Calculated properties

DFT-r2SCAN gives CsSrRu2Rh2Ge2As2 (space group P-4m2) an E_form of -0.68 eV/atom. DFT-r2SCAN predicts that triclinic O12 Sc5 Tl3 (space group P1, #1) has an E_form of -2.67 eV/atom. DFT-r2SCAN predicts that tetragonal Ag55 Al8 Mo1 (space group P4/mmm, #123) has an E_form of 0.00 eV/atom. DFT-r2SCAN gives monoclinic Re1 Si6 W2 (space group C2/m, #12) an E_form of -0.28 eV/atom. HSE06+D3 predicts that Mg4CdTe5 (space group I4/m) has an E_form of -0.88 eV/atom. DFT-r2SCAN predicts that monoclinic Au10 Cu2 Pd3 (space group Cm, #8) has an E_form of -0.06 eV/atom. DFT-r2SCAN predicts that monoclinic Cr2 Hf1 In1 K2 Se8 (space group C2/m, #12) has an E_form of -1.10 eV/atom. DFT-r2SCAN gives tetragonal Ca4 Ni16 Si7 Y2 (space group I4/mmm, #139) an E_form of -0.52 eV/atom.